Computed values

[ωB97M-V/SMD//B3LYP-D4] the aqueous cleavage of the Ga-O bond of Ga(OH)2(H2O)-OZn(OH)(H2O)2 (a cluster model of an oxide of In, Ga, Zn or Sn, such as IGZO or ITO) by oxalic acid, 3 further explicit waters, etchant at 1 mol/L, an alternative to the lowest path found, a path on which the metal first binds the new group (remark: this method missed its lab check; rough, as a constrained structure stands in for a saddle; the metal has fewer neighbors than in many solids, so may react far more easily than its film; the metal may hold too few waters; ωB97M-V's barriers on metals are below measured ones; forms with a further bridge, which can be much lower, were left out): Gibbs free energy barrier at 25 °C (largest rise from the reactants or any preceding minimum) = 66.3 kJ/mol
[ωB97M-V/C-PCM//B3LYP-D4] aqueous reaction in which the HO2⁻ anion oxidizes the silicon–germanium bond of the SiGe model cluster Si(GeH3)(OH)2-GeH3, reactants plus 2 explicit H2O, etchant conc. 1 M, multistep oxidative route (remark: this method missed its lab check; rough, as its top isn't a saddle; ωB97M-V's barriers for Ge and SiGe are far above those from measured etch rates): Gibbs free energy barrier at 25 °C (largest rise from the reactants or any preceding minimum) = 42.8 kJ/mol, log₁₀(k_TST/s⁻¹) per bond (25 °C, [etchant] = 1 M) = 5.3
[PBE0-D3(BJ)/SMD//B3LYP-D4] aqueous-phase reaction of OH⁻ with SiF3-Si(OH)3 (Si cluster model) that breaks the Si-Si bond, plus 3 explicit H2O, etchant conc. 1 M, proceeding associatively (remark: this method missed its lab check): Gibbs free energy barrier at 25 °C (largest rise from the reactants or any preceding minimum) = 93.1 kJ/mol, log₁₀(k_TST/s⁻¹) per bond (25 °C, [etchant] = 1 M) = -3.5
[ωB97M-V/SMD//B3LYP-D4] aqueous oxidation of the Si-B bond of SiH2(OH)-BH3⁻ (a cluster model of boron-doped silicon) by ClO⁻, oxidation in a single elementary step, 1 molar etchant, 3 more waters included explicitly (remark: this method missed its lab check; continuum solvation is poor at so high a charge; only the oxidant's O transfer was searched, and its Cl transfer may be much faster): Gibbs free energy barrier at 25 °C (largest rise from the reactants or any preceding minimum) = 82.5 kJ/mol, log₁₀(k_TST/s⁻¹) per bond (25 °C, [etchant] = 1 M) = -1.7, per-bond log_10(k_TST/L mol⁻¹ s⁻¹) at 25 °C in the dilute limit = -1.7
[LC-ωPBE-D3(BJ)/SMD//B3LYP-D4] HF2⁻-induced cleavage of the Si-C bond of SiF3-CH2F in water (cluster model of an as-deposited or plasma-treated low-k film), plus 3 explicit H2O, etchant conc. 1 M, proceeding associatively (remark: this method missed its lab check): Gibbs free energy barrier at 25 °C (largest rise from the reactants or any preceding minimum) = 101.6 kJ/mol, log₁₀(k_TST/s⁻¹) per bond (25 °C, [etchant] = 1 M) = -5.0
[ωB97M-V/C-PCM//B3LYP-D4] aqueous-phase Si–N bond scission by F⁻/NH4⁺ in the SiN_x model cluster Si(NH2)(OH)2-NHSiH3, 3 additional explicit water molecules, 1 M preassociated etchant, associative pathway (remark: this method missed its lab check; probably overstates the barrier, as another protonated group would leave first; ωB97M-V's Si-N barriers are far below those from measured etch rates): free energy of activation ΔG_act (25 °C, max. rise from reactants or any prior minimum, even off-path) = 66.3 kJ/mol, log₁₀(k_TST/s⁻¹) per bond (25 °C, [preassociated etchant] = 1 M) = 1.2
[r2SCAN-D4/SMD//B3LYP-D4] aqueous-phase scission of the silicon–oxygen bond in Si(OH)2F-OSiH3 (a molecular model for SiO2) by H3PO4, 6 added explicit waters, c(etchant) = 1 mol/L, associative path instead of the lowest path located (remark: this method missed its lab check): Gibbs free energy barrier at 25 °C (largest rise from the reactants or any preceding minimum) = 61.8 kJ/mol
[PBE0-D3(BJ)/SMD//B3LYP-D4] reaction in which HF cleaves the B–O bond of the borosilicate glass model fragment B(OH)2-OSi(OH)3 in an aqueous medium, plus 4 explicit H2O, etchant conc. 1 M, proceeding associatively (remark: this method missed its lab check): Gibbs free energy barrier at 25 °C (largest rise from the reactants or any preceding minimum) = 48.2 kJ/mol, log₁₀(k_TST/s⁻¹) per bond (25 °C, [etchant] = 1 M) = 4.4
[DLPNO-CCSD(T)/CBS//B3LYP-D4 plus ωB97M-V/SMD solvation] aqueous-phase reaction of NH2O⁻ with SiHF2-SiH3 (Si cluster model) that breaks the Si-Si bond, 3 added explicit waters, c(etchant) = 1 mol/L, associative path instead of the lowest path located (remark: this method missed its lab check; rough, as a constrained structure stands in for a saddle): Gibbs free energy barrier at 25 °C (largest rise from the reactants or any preceding minimum) = 53.1 kJ/mol
[DLPNO-CCSD(T)/CBS//B3LYP-D4 plus ωB97M-V/SMD solvation] Si–H bond oxidation in SiH2(OH)-H by aqueous H2O2, 1 M etchant, 3 extra explicit solvent waters, competing path to the lowest found, oxidation in multiple steps (remark: this method missed its lab check): Gibbs free energy barrier at 25 °C (largest rise from the reactants or any preceding minimum) = 125.5 kJ/mol
[ωB97M-V/C-PCM//B3LYP-D4] aqueous cleavage of the Si-O bond of Si(OPO(OH)2)(OSiH3)2-OSiH3 (a cluster model of SiO2) by H3PO4, 3 added explicit waters, c(etchant) = 1 mol/L, associative path instead of the lowest path located (remark: this method missed its lab check): Gibbs free energy barrier at 25 °C (largest rise from the reactants or any preceding minimum) = 59.9 kJ/mol
[ωB97M-V/C-PCM//B3LYP-D4] the aqueous cleavage of the Si-N bond of SiH(NH2)2-NHSiH3 (a cluster model of hydrogen-rich nitride or polysilazane) by water (helped by H3PO4), 3 further explicit waters, etchant at 1 mol/L, associative path (remark: this method missed its lab check; probably overstates the barrier, as another protonated group would leave first; another of the molecules may react from a side branch more easily; ωB97M-V's Si-N barriers are far below those from measured etch rates): Gibbs free energy barrier at 25 °C (largest rise from the reactants or any preceding minimum) = 64.7 kJ/mol, log₁₀(k_TST/s⁻¹) per bond (25 °C, [etchant] = 1 M) = 1.5
[r2SCAN-D4/SMD//B3LYP-D4] the aqueous oxidation of the Ge-Si bond of GeH2(SiH3)-SiH3 (a cluster model of SiGe) by Br2, 3 further explicit waters, etchant at 1 mol/L, one-step oxidation (remark: this method missed its lab check; ωB97M-V's barriers for Ge and SiGe are far above those from measured etch rates): Gibbs free energy barrier at 25 °C (largest rise from the reactants or any preceding minimum) = 69.4 kJ/mol, log₁₀(k_TST/s⁻¹) per bond (25 °C, [etchant] = 1 M) = 0.6
[ωB97M-V/SMD//B3LYP-D4] the aqueous cleavage of the Si-O bond of Si(OH)3-OSi(OSiH3)3 (a cluster model of SiO2) by OH⁻, 3 further explicit waters, etchant at 1 mol/L, associative path (remark: this method missed its lab check): Gibbs free energy barrier at 25 °C (largest rise from the reactants or any preceding minimum) = 52.2 kJ/mol, log₁₀(k_TST/s⁻¹) per bond (25 °C, [etchant] = 1 M) = 3.7, per-bond log_10(k_TST/L mol⁻¹ s⁻¹) at 25 °C in the dilute limit = 6.6
[LC-ωPBE-D3(BJ)/SMD//B3LYP-D4] reaction of the SiCN model cluster Si(CH3)(NH2)2-NHSiH3 with OH⁻ and N(CH3)4⁺ in water that breaks the Si–N bond, 3 additional explicit water molecules, 1 M preassociated etchant, associative pathway (remark: this method missed its lab check; ωB97M-V's Si-N barriers are far below those from measured etch rates): Gibbs free energy barrier at 25 °C (largest rise from the reactants or any preceding minimum) = 74.1 kJ/mol, log₁₀(k_TST/s⁻¹) per bond (25 °C, [preassociated etchant] = 1 M) = -0.2
[PBE0-D3(BJ)/SMD//B3LYP-D4] OH⁻ + N(CH3)4⁺ cleavage of SiF3-H at its Si-H bond in water, with 3 extra waters treated explicitly, 1 mol L⁻¹ preassembled etchant, via an associative path other than the lowest path identified (remark: this method missed its lab check; rough, as a constrained structure stands in for a saddle): Gibbs free energy barrier at 25 °C (largest rise from the reactants or any preceding minimum) = 97.4 kJ/mol
[PBE0-D3(BJ)/SMD//B3LYP-D4] Ge–Si bond scission in Ge(SiH3)3-SiH3, a molecular model of SiGe, via acidic hydrolysis with H3O⁺ in water, dissociative mechanism, 3 additional explicit waters, etchant concentration 1 mol/L (remark: this method missed its lab check; ωB97M-V's barriers for Ge and SiGe are far above those from measured etch rates): Gibbs free energy barrier at 25 °C (largest rise from the reactants or any preceding minimum) = 206.4 kJ/mol, log₁₀(k_TST/s⁻¹) per bond (25 °C, [etchant] = 1 M) = -23.4
[PBE0-D3(BJ)/SMD//B3LYP-D4] aqueous reaction Si(OH)3-OH + H3PO4 (Si-O bond cleavage), A-type (associative) path, +1 explicit H2O, 1 M etchant (remark: this method missed its lab check): Gibbs free energy barrier at 25 °C (largest rise from the reactants or any preceding minimum) = 51.4 kJ/mol, log₁₀(k_TST/s⁻¹) per bond (25 °C, [etchant] = 1 M) = 3.8
[ωB97M-V/SMD//B3LYP-D4] aqueous-phase rupture of the Sn–N linkage in Sn(OH)3-NHSn(OH)3, a molecular model of surface-oxidised tin nitride, by H2O2 whose O–O bond stays unbroken, alternative path (not the lowest found) with the incoming ligand adding to the metal first, 3 extra explicit waters, 1 M etchant (remark: this method missed its lab check; rough, as a constrained structure stands in for a saddle; the metal has fewer neighbors than in many solids, so may react far more easily than its film; the metal may hold too few waters; ωB97M-V's barriers on metals are below measured ones; forms with a further bridge, which can be much lower, were left out): Gibbs free energy barrier at 25 °C (largest rise from the reactants or any preceding minimum) = 64.8 kJ/mol
[LC-ωPBE-D3(BJ)/SMD//B3LYP-D4] the aqueous cleavage of the Si-C bond of Si(OH)F2-CH3 (a cluster model of a low-k organosilicate) by F⁻ with NH4⁺, 3 further explicit waters, etchant at 1 mol/L, its parts already together, an alternative to the lowest path found, associative path (remark: this method missed its lab check): Gibbs free energy barrier at 25 °C (largest rise from the reactants or any preceding minimum) = 157.1 kJ/mol
[PBE0-D3(BJ)/SMD//B3LYP-D4] the aqueous cleavage of the Si-Si bond of Si(OH)3-Si(GeH3)3 (a cluster model of SiGe) by water, 3 further explicit waters, in pure water, direct path with no adduct (remark: this method missed its lab check): Gibbs free energy barrier at 25 °C (largest rise from the reactants or any preceding minimum) = 81.4 kJ/mol, log10 of the pseudo-first-order Eyring rate constant per bond in s⁻¹ at 25 °C in pure water = -1.5
[ωB97M-V/SMD//B3LYP-D4] the aqueous cleavage of the Ti-O bond of Ti(OH)3-OTi(OH)3 (a cluster model of TiO2) by H2O2 (keeping its O-O bond), 3 further explicit waters, etchant at 1 mol/L, an alternative to the lowest path found, a path on which the metal first binds the new group (remark: this method missed its lab check; the metal has fewer neighbors than in many solids, so may react far more easily than its film; the metal may hold too few waters; ωB97M-V's barriers on metals are below measured ones; forms with a further bridge, which can be much lower, were left out): Gibbs free energy barrier at 25 °C (largest rise from the reactants or any preceding minimum) = 50.7 kJ/mol
[PBE0-D3(BJ)/SMD//B3LYP-D4] aqueous-phase scission of the silicon–oxygen bond in Si(OSiH3)2(OCH3)-OSiH3 (a molecular model for SiO2) by H3PO4, 3 added explicit waters, c(etchant) = 1 mol/L, associative path instead of the lowest path located (remark: this method missed its lab check): Gibbs free energy barrier at 25 °C (largest rise from the reactants or any preceding minimum) = 75.5 kJ/mol
[LC-ωPBE-D3(BJ)/SMD//B3LYP-D4] the aqueous oxidation of the Si-Si bond of SiHF-Si on an edge of a ten-atom cage cut from silicon and capped with H, as on a (100) face (a cluster model of silicon) by H2O2 with HCl, 3 further explicit waters, etchant at 1 mol/L, its parts already together, one-step oxidation (remark: this method missed its lab check): Gibbs free energy barrier at 25 °C (largest rise from the reactants or any preceding minimum) = 102.1 kJ/mol, log₁₀(k_TST/s⁻¹) per bond (25 °C, [preassociated etchant] = 1 M) = -5.1